{"formula": "Y2GeBr2", "sg": "C2/m", "xc": "r2SCAN+D3(BJ)", "highest phonon frequency at q = 0 for the cell used in the calculation [cm-1]": 229.2}
{"formula": "Sc2AlF9", "sg": "P-3m1", "xc": "r2SCAN+D3(BJ)-ATM", "highest phonon frequency at q = 0 for the cell used in the calculation [cm-1]": 703.4, "enthalpy of mixing ΔH_mix from the Pm-3m end members AlF3 and ScF3 [meV atom⁻¹]": -0.643}
{"formula": "MgZn2CdTeSSe2", "sg": "Pm", "xc": "HSE06", "highest phonon frequency at q = 0 for the cell used in the calculation [cm-1]": 299.6, "enthalpy of mixing ΔH_mix from the Pm end members MgZn2CdS2Se2 and MgZn2CdTe2Se2 [meV atom⁻¹]": 19.84}
{"formula": "AuCuInGaTeSe3", "sg": "P1", "xc": "r2SCAN", "remark": "doubtful: this method may have relaxed the cell to another structure than the given one", "highest phonon frequency at q = 0 for the cell used in the calculation [cm-1]": 240.7}
{"formula": "Y4AsN3", "sg": "Pm-3m", "xc": "r2SCAN", "highest phonon frequency at q = 0 for the cell used in the calculation [cm-1]": 350.7}
{"formula": "InBiS", "sg": "C2/m", "xc": "PET-OMat-S+D3(BJ) (machine-learned potential)", "highest phonon frequency at q = 0 for the cell used in the calculation [cm-1]": 259.6}
{"formula": "silver nitrate", "sg": "R-3c", "xc": "PBEsol", "highest phonon frequency at q = 0 for the cell used in the calculation [cm-1]": 1308}
{"formula": "InGa2Al2P3Sb2", "sg": "Cm", "xc": "HSE06", "highest phonon frequency at q = 0 for the cell used in the calculation [cm-1]": 414.1, "enthalpy of mixing ΔH_mix from the Imm2 end members Ga3Al2P3Sb2 and In3Al2P3Sb2 [meV atom⁻¹]": 12.04}
{"formula": "Zn2SiO4", "sg": "Cmc21", "xc": "LC-ωPBE", "highest phonon frequency at q = 0 for the cell used in the calculation [cm-1]": 864.2}
{"formula": "K5RbAu4BrCl", "sg": "Imm2", "xc": "PBEsol", "highest phonon frequency at q = 0 for the cell used in the calculation [cm-1]": 149.7, "enthalpy of mixing ΔH_mix from the I4/mmm end members Rb6Au4BrCl and K6Au4BrCl [meV atom⁻¹]": 1.106}
{"formula": "monoclinic Ba2BiSbO6", "xc": "r2SCAN", "highest phonon frequency at q = 0 for the cell used in the calculation [cm-1]": 683.9, "enthalpy of mixing ΔH_mix from the P-1 end members BaBiO3 and BaSbO3 [meV atom⁻¹]": -139.5}
{"formula": "pyrite-type cadmium peroxide", "xc": "MACE-MPA-0 (machine-learned potential)", "highest phonon frequency at q = 0 for the cell used in the calculation [cm-1]": 736.2}
{"formula": "VTlF3", "sg": "Pm-3m", "xc": "PBEsol", "remark": "doubtful: two programs disagree under PBEsol", "highest phonon frequency at q = 0 for the cell used in the calculation [cm-1]": 482.8}
{"formula": "Zr2IClBr4", "sg": "Pm", "xc": "r2SCAN+D3(BJ)", "highest phonon frequency at q = 0 for the cell used in the calculation [cm-1]": 293.5, "enthalpy of mixing ΔH_mix from the Ama2 end members ZrIBr2 and ZrClBr2 [meV atom⁻¹]": -5.779}
{"formula": "Ca3Mn2O5", "sg": "Immm", "xc": "MACE-MPA-0 (machine-learned potential)", "highest phonon frequency at q = 0 for the cell used in the calculation [cm-1]": 558.9}
{"formula": "SnGe3O8", "sg": "R-3", "xc": "PET-OMat-S (machine-learned potential)", "highest phonon frequency at q = 0 for the cell used in the calculation [cm-1]": 685.7}
{"formula": "ThIn2F6", "sg": "P-62m", "xc": "SevenNet-l3i5 (machine-learned potential)", "highest phonon frequency at q = 0 for the cell used in the calculation [cm-1]": 448.9}
{"formula": "Cs2P2SO5", "sg": "Imm2", "xc": "r2SCAN", "highest phonon frequency at q = 0 for the cell used in the calculation [cm-1]": 1255}
{"formula": "NaLiScMnSe4", "sg": "P2/m", "xc": "PET-OMat-S (machine-learned potential)", "highest phonon frequency at q = 0 for the cell used in the calculation [cm-1]": 265.6, "enthalpy of mixing ΔH_mix from the P2/m end members Li2ScMnSe4 and Na2ScMnSe4 [meV atom⁻¹]": 20.09}
{"formula": "nickel gallium sulfide", "sg": "C2/m", "case": "-1.5% [010] uniaxial strain", "xc": "rVV10", "highest phonon frequency at q = 0 for the cell used in the calculation [cm-1]": 410.2, "highest spin magnetic moment among all atomic sites [μ_B]": 1.197, "energy relative to the unstrained structure [meV atom⁻¹]": 1.516, "σ (uniaxial, tension positive) [GPa]": -1.631}
{"formula": "MgHgTe2", "sg": "P-4m2", "xc": "LDA", "highest phonon frequency at q = 0 for the cell used in the calculation [cm-1]": 260.6, "enthalpy of mixing ΔH_mix from the F-43m end members HgTe and MgTe [meV atom⁻¹]": 13.70}
{"formula": "Hf2Pd3Pt3", "sg": "Fmmm", "xc": "HSE06", "highest phonon frequency at q = 0 for the cell used in the calculation [cm-1]": 215.4, "enthalpy of mixing ΔH_mix from the Pm-3m end members HfPd3 and HfPt3 [meV atom⁻¹]": -23.73}
{"formula": "TaV3Pt4Al4", "sg": "P-43m", "xc": "r2SCAN", "highest phonon frequency at q = 0 for the cell used in the calculation [cm-1]": 350.0, "enthalpy of mixing ΔH_mix from the F-43m end members TaPtAl and VPtAl [meV atom⁻¹]": 11.03}
{"formula": "CdSiPBi", "sg": "I212121", "xc": "r2SCAN", "highest phonon frequency at q = 0 for the cell used in the calculation [cm-1]": 413.4}
{"formula": "Ta2CrCo3", "sg": "R-3m", "xc": "r2SCAN", "remark": "doubtful: the cells may be in different spin or electronic states, so their differences needn't come from the stated change", "highest phonon frequency at q = 0 for the cell used in the calculation [cm-1]": 351.6}
{"formula": "K2InCoO4", "sg": "Cm", "xc": "r2SCAN", "highest phonon frequency at q = 0 for the cell used in the calculation [cm-1]": 627.4, "highest spin magnetic moment among all atomic sites [μ_B]": 1.718}
{"formula": "Ba2ZrSnO6", "sg": "R-3", "xc": "SevenNet-0 (machine-learned potential)", "highest phonon frequency at q = 0 for the cell used in the calculation [cm-1]": 725.8}
{"formula": "cubic boron arsenide", "sg": "F-43m", "xc": "BLYP", "highest phonon frequency at q = 0 for the cell used in the calculation [cm-1]": 652.1}
{"formula": "Ca2Y4PtAu5", "sg": "I4/mmm", "xc": "PET-MAD-S 1.6 (machine-learned potential)", "highest phonon frequency at q = 0 for the cell used in the calculation [cm-1]": 195.4, "enthalpy of mixing ΔH_mix from the P4/mmm end members CaY2Au3 and CaY2Pt3 [meV atom⁻¹]": -14.63}
{"formula": "SrAlGaB2O7", "sg": "R3", "xc": "PBEsol", "highest phonon frequency at q = 0 for the cell used in the calculation [cm-1]": 1269}
{"formula": "La2NiPtBi2", "sg": "P-4m2", "xc": "MACE-MPA-0 (machine-learned potential)", "highest phonon frequency at q = 0 for the cell used in the calculation [cm-1]": 134.0, "enthalpy of mixing ΔH_mix from the F-43m end members LaNiBi and LaPtBi [meV atom⁻¹]": 7.812}
{"formula": "CuAuC8N6", "sg": "Cm", "xc": "PET-OMAD-S+D3(BJ) (machine-learned potential)", "remark": "doubtful: it relaxed to a cell whose proportions differ from the given one's by over 8%", "highest phonon frequency at q = 0 for the cell used in the calculation [cm-1]": 2283, "enthalpy of mixing ΔH_mix from the Ima2 end members CuC4N3 and AuC4N3 [meV atom⁻¹]": 35.87}